crystal	system	theory	remark	result
a shorted capacitor of polar (Pca21) Hf0.5Zr0.5O2 (001) between Ti-ended TiN(111) electrodes	8 cation planes thick, ordered alloy, rock-salt TiN strained to fit the film, abrupt single-domain model, polarization counted from cubic fluorite, with Nb in place of all the outermost cations and 1/2 O added for each outermost cation at its top interface, polarized away from the top interface	spin-polarized r2SCAN+rVV10 on geometries relaxed without spin	the same calculation in HSE06 missed its lab check; the film became distorted at an interface	Schottky barrier for electrons Φ_Bn (P away from the contact) 1.65 eV; electron Schottky barrier height with polarization pointing toward the interface 0.33 eV; Φ_p (P pointing away from the interface) 2.92 eV; hole barrier height for polarization directed toward the interface 4.25 eV
polar Pca2_1 ZrO2(001) slab between the Ti faces of two TiN(111) electrodes shorted together	8 cation planes thick, rock-salt TiN strained to fit the film, abrupt single-domain model, polarization counted from cubic fluorite, with 1 O removed for each outermost cation at its top interface, polarized toward the top interface	HSE06 band edges on the r2SCAN+rVV10 line-up	this method missed its lab check; a band edge is near the Fermi level in r2SCAN+rVV10, so carriers may spill into the film; electrons in the film probably pin an interface's barrier; the film became distorted at an interface	Schottky barrier for electrons Φ_Bn (P away from the contact) 1.27 eV; electron Schottky barrier height with polarization pointing toward the interface 0.55 eV; Φ_p (P pointing away from the interface) 4.29 eV; hole barrier height for polarization directed toward the interface 5.01 eV
shorted capacitor of polar (Pca21) Hf0.5Zr0.5O2 (001) on Ti-ended TiN(111) and under W(110)	8 cation planes thick, ordered alloy, rock-salt TiN and bcc W strained to fit the film, abrupt single-domain model, polarization counted from cubic fluorite, polarized toward the top interface	spin-polarized r2SCAN+rVV10 on geometries relaxed without spin	the same calculation in HSE06 missed its lab check	Schottky barrier for electrons Φ_Bn (P away from the contact) 1.03 eV
shorted Ni(001)/t-ZrO2(100) (P42/nmc)/Ni(001) capacitor	8 cation planes thick, clamped to the polar phase's lattice, pseudocubic indices, fourfold axis in the plane along the polar phase's long axis, fcc Ni strained to fit the film, abrupt single-domain model	PBEsol with a finer k-mesh on r2SCAN+rVV10 geometries	the same calculation in HSE06 missed its lab check	Φ_Bn averaged over both interfaces 0.88 eV; E_F − E_VBM (mean of both interfaces) 3.17 eV
short-circuited NiSi2(111)/wz-Zn0.67Mg0.33O(0001)/NiSi2(111) heterostructure with each electrode terminated by its Si plane	8 cation planes thick, ordered alloy with zigzag chains of the rarer cation, fluorite-type NiSi2 strained to fit the film, abrupt single-domain model	LDA on r2SCAN+rVV10 geometries	the same calculation in HSE06 missed its lab check; carriers spilled into the film in r2SCAN+rVV10, so barriers and fields reflect a pinned band edge, not the interface	Schottky barrier for electrons Φ_Bn (P away from the contact) -0.34 eV; electron Schottky barrier height with polarization pointing toward the interface -0.37 eV; Φ_p (P pointing away from the interface) 2.01 eV; hole barrier height for polarization directed toward the interface 2.04 eV
FE ZrO2(111) (Pca2_1) between (111)-oriented palladium plates with no voltage across them	6 cation planes thick, fcc Pd strained to fit the film, abrupt single-domain model, polarization counted from cubic fluorite	TASK on r2SCAN+rVV10 geometries	the same calculation in HSE06 missed its lab check	Schottky barrier for electrons Φ_Bn (P away from the contact) 2.54 eV; electron Schottky barrier height with polarization pointing toward the interface 2.37 eV; Φ_p (P pointing away from the interface) 2.56 eV; hole barrier height for polarization directed toward the interface 2.72 eV
a shorted capacitor of wurtzite AlN (0001) between Ti-ended TiN(111) electrodes	8 cation planes thick, rock-salt TiN strained to fit the film, abrupt single-domain model, with 1/3 N removed for each outermost cation at its top interface, polarized away from the top interface	PBEsol with a finer k-mesh on r2SCAN+rVV10 geometries	the same calculation in HSE06 missed its lab check	Schottky barrier for electrons Φ_Bn (P away from the contact) 0.85 eV; electron Schottky barrier height with polarization pointing toward the interface 2.09 eV; Φ_p (P pointing away from the interface) 3.41 eV; hole barrier height for polarization directed toward the interface 2.17 eV